First-principles data

Crystal & Case & Theory & Remark & Result \\
\hline
reaction HCl* → Cl* + H* on Al/Ni-terminated NiAl(110) precovered with 8.5 Cl per nm² & surface cell area 0.94 nm² & harmonic transition-state theory on RPBE//rev-vdW-DF2 & the barrier may be too high, as the path starts above the reactants' lowest state & log10(k$_f$/s⁻¹) at 200 °C -6.0; log10(k$_f$/s⁻¹) at 300 °C -3.0; log10(k$_f$/s⁻¹) at 400 °C -0.9; base-10 logarithm of the per-site reverse rate constant in s⁻¹ at 300 °C and unit coverages 6.9; common logarithm of the reaction probability per surface collision from the gas phase at 300 °C, layer blocking not included -17.4 \\
ligand-elimination step MoH* + H* → Mo* + H$_2$* on Mo(111) & - & harmonic transition-state theory on r²SCAN+rVV10//rev-vdW-DF2 & the same calculation in rev-vdW-DF2 missed its lab check on barriers; a lower minimum lies just before the saddle; only an estimate, as no saddle converged & log10 of the site-normalized forward rate constant in s⁻¹ at unit coverages, 200 °C 1.1; log10 of the site-normalized forward rate constant in s⁻¹ at unit coverages, 300 °C 3.4; log10 of the site-normalized forward rate constant in s⁻¹ at unit coverages, 400 °C 5.0 \\
BHCl* → BCl* + H* on Ir(111) & - & harmonic transition-state theory on RPBE//rev-vdW-DF2 & the saddle is mainly another motion than the bond's breaking & log10(k$_f$/s⁻¹) at 200 °C 11.8; log10(k$_f$/s⁻¹) at 300 °C 12.0; log10(k$_f$/s⁻¹) at 400 °C 12.2; base-10 logarithm of the per-site reverse rate constant in s⁻¹ at 300 °C and unit coverages 1.4 \\
CH$_2$CO* → CH$_2$C* + O* on Ru(10$\bar{1}$5) & - & harmonic transition-state theory on rev-vdW-DF2 & this method missed its lab check on barriers & log10(k$_f$/s⁻¹) at 200 °C 9.3; log10(k$_f$/s⁻¹) at 300 °C 9.9; log10(k$_f$/s⁻¹) at 400 °C 10.4; base-10 logarithm of the per-site reverse rate constant in s⁻¹ at 300 °C and unit coverages -0.9; log10 of the reactive uptake coefficient per gas-surface collision at T = 300 °C 0.0 \\